Simulation summary

1. Pt$_3$HgIn$_2$ intermetallic (P4/mmm), (001) in-plane biaxial strain of +1.5%: PET-OMAD-S (machine-learned potential) energy relative to the unstrained cell 0.846 meV/atom, mean in-plane stress, positive in tension 0.426 GPa
2. titanium oxide Ti$_6$O (P$\bar{3}$1c), (0001) in-plane biaxial strain of +2%: r2SCAN-L density of states within about 0.4 eV of the Fermi level 0.870 states/eV per atom
3. potassium manganese bismuth chloride KMnBiCl$_6$ (P312), spin-restricted: WC (remark: doubtful: it includes the strain energy of another functional's geometry) energy relative to the ferromagnetic start 2182 meV per Mn atom
4. Ni$_4$Ag$_5$ intermetallic (I4/mmm), in the unit cell of Ni$_4$Cu$_5$: r²SCAN density of states within about 0.2 eV of the Fermi level 0.779 states/eV per atom, shear modulus (Hill average) 122.7 GPa, Young's modulus (Hill average) 338.6 GPa, elastic constant C11 682.7 GPa, elastic constant C12 287.2 GPa, elastic constant C13 431.9 GPa